Computed values

Within r2SCAN+rVV10, Fr2USe3 (space group Cmcm) is found to have a volume of 41.7 A^3/atom.